First-principles data

When monoclinic Cs2CuNbTe4 (No. 5) is calculated with r2SCAN+rVV10, the atomic volume is 38.8 Å³/atom.